Calculated properties

With r2SCAN meta-GGA, we obtain for an O atom (bonded to 1 Ga and 2 Zn; 3.84 Å from the defect) at interstitial H (charge -1; as a hydroxyl; nearest metals Zn at 2.5 Å, Zn at 2.5 Å, Zn at 2.6 Å, Zn at 2.6 Å and Zn at 3.1 Å) in amorphous Ga-Zn oxide (Ga:Zn = 1:5) (remark: such values missed their lab check; a learned potential made the glass; metals trap two of the electrons, and in HSE06 such forms are almost never as stable as charge +1; includes a lasting rearrangement of the glass) a quadrupole coupling C_Q of ¹⁷O of 5.90 MHz and a field-gradient asymmetry η of 0.83.
With r2SCAN meta-GGA, we obtain for an O atom (bonded to 2 Ga and 1 Zn; 2.98 Å from the defect) at an O vacancy (charge 0; the missing O was bonded to 1 In, 2 Ga and 1 Zn; nearest metals Ga at 1.6 Å, Ga at 1.7 Å, Zn at 1.8 Å, In at 2.8 Å and Ga at 3.2 Å) in amorphous phase of In-Ga-Zn-O with 1:3:6 cation stoichiometry (remark: such values missed their lab check; a learned potential made the glass) a quadrupole coupling C_Q of ¹⁷O of 4.80 MHz and a field-gradient asymmetry η of 0.28.